Within DFT (r2SCAN), HfZr2C2 (C2/m, #12) is found to have a compression modulus of 168 GPa.